{"formula": "θ-tantalum(III) nitride", "case": "vacancy–Mg complex (V_Ta–Mg_Ta), ground-state configuration along the migration path", "xc": "r2SCAN", "remark": "not checked against measurements", "trace of the relaxation volume tensor [Å3]": -4.1, "local magnetic moment on the solute atom [μ_B]": 0.1, "defect-induced change in total magnetic moment [μ_B]": 0.9}
{"formula": "clean Mo(110)", "case": "reaction MoF6 → MoF4* + F* + F*, cell footprint 1.12 nm², gas pressure set to 10 Pa", "xc": "transition-state theory on optB88-vdW//r²SCAN+rVV10", "remark": "r2SCAN+rVV10 missed its lab check on sticking probabilities; an upper limit; no saddle was found", "lg of the reactive collision probability at the surface at 250 °C": 0.0}